Calculated properties

[RPBE//rev-vdW-DF2] surface reaction Co(CH₂CHCH₂)(CO)₃(a) → Co(CH₂CHCH₂)(CO)₂(a) + CO(a) on Si-terminated CoSi₂(111) with I preadsorbed at 6.1 atoms nm⁻², lateral cell area: 1.49 nm² (remark: the barrier may be far too high, as the path may not begin at the reactant's lowest pose; the layer rearranges into a higher form than its reference, and a lower one may exist; the search may have missed a lower arrangement of the layer; no saddle was found on the path): apparent barrier along the proposed path, referenced to the gas-phase reactant = 2.10 eV
[rev-vdW-DF2] reaction Ru(cod)(CO)3* → Ru(cod)(CO)2* + CO* on Ru(0001) precovered with 1.3 cod per nm², 1.59 nm² cell, cod: 1,5-cyclooctadiene (remark: this method missed its lab check on clean surfaces' barriers; no saddle, as the path falls straight to the products; the top lies below the separated reactants or products): apparent barrier along the proposed path, referenced to the gas-phase reactant = -4.20 eV
[r2SCAN+rVV10//rev-vdW-DF2] elementary step O₃* → O₂* + O* on Rh(211) precovered with 1.7 cyclopentadienyl groups per nm², lateral cell area: 1.78 nm² (remark: the same calculation in rev-vdW-DF2 missed its lab check on clean surfaces' barriers; the search may have missed a lower arrangement of the layer; no saddle was found on the path; the slab's lower magnetic state isn't used): apparent barrier along the proposed path, referenced to the gas-phase reactant = -3.56 eV
[optB88-vdW//rev-vdW-DF2] reaction Si₃H₈* → SiH₃SiH₂* + SiH₃* on Si-terminated tetragonal MoSi₂(112) precovered with 14.5 F per nm², lateral cell area: 1.24 nm² (remark: the same calculation in rev-vdW-DF2 missed its lab check on clean surfaces' barriers; the layer has a lower arrangement that the search missed; the surface itself rearranges; counts from the reactant's rearranged layer; may include a further rebuilding of the surface; no saddle, and the path may rise further): apparent barrier along the proposed path, referenced to the gas-phase reactant = 1.75 eV